r²SCAN+rVV10 gives BaSb$_{2}$Zn [I4/mmm] a CIELAB lightness of 62, a CIE a* of 2, a b* of -16 and a C* (CIELAB color) of 16.